Simulation summary

compound & symmetry & theory & energy of formation [eV per atom] \\
\hline
CsInSiO4 & Pna21 & r2SCAN+rVV10 & -2.41 \\
TlTcO4 & P21/c & r2SCAN+rVV10 & -1.47 \\
Mg7Mo5Rh8 & P4/mmm & r2SCAN & -0.33 \\
In$_2$LiTi$_2$W & P4/mmm, No. 123 & r2SCAN & -0.23 \\
CaIn$_4$Rh & Pmma, No. 51 & r2SCAN & -0.52 \\
Ca4Ga3Te & Cmcm & PBE & -0.74 \\
CsLaTiO4 & P4/nmm & r2SCAN & -3.16 \\
F$_2$HTl & I4/mcm, No. 140 & r2SCAN & -1.83 \\
BaBi$_2$Pt$_2$ & I4/mmm, No. 139 & PBEsol & -0.50 \\
ThBeSi & P4/nmm & r2SCAN+rVV10 & -0.38 \\
Ir$_3$Sc$_2$Zr$_5$ & P4/mbm, No. 127 & r2SCAN & -0.67 \\
Cl$_5$KPb$_2$ & P2$_1$/c, No. 14 & r2SCAN+rVV10 & -1.69 \\
FPRaZn & P4/nmm, No. 129 & r2SCAN & -2.02 \\
In$_5$Sb & Cmmm, No. 65 & r2SCAN+rVV10 & -0.01 \\
Li$_2$PdPt & P$\bar{6}$m2, No. 187 & r2SCAN & -0.53 \\
KNbOBr4 & C2 & optB86b-vdW & -1.57 \\
Al$_5$CoY & P4/mmm, No. 123 & r2SCAN & -0.45 \\
Ge$_2$Li$_4$Sb$_2$Sr$_3$ & Immm, No. 71 & PBE & -0.71 \\
Ge$_2$TaTi$_2$ & Pmc2$_1$, No. 26 & r2SCAN & -0.61 \\
NaCdSb & Pnma & HSE06+D3 & -0.41 \\
MoAl3 & Immm & r2SCAN & -0.31 \\
CsAuCl3 & P4/mbm & rev-vdW-DF2 & -1.20 \\
KSbTe$_2$ & R$\bar{3}$m, No. 166 & r2SCAN+rVV10 & -0.61 \\
Cu2HgSiSe4 & Pmn21 & r2SCAN & -0.35 \\